formula & case & method & γ_surf [J/m^2] \\
\hline
hexagonal niobium diboride & (10-11) face, 4.2 Å film & DFT (r2SCAN) & 2.1 \\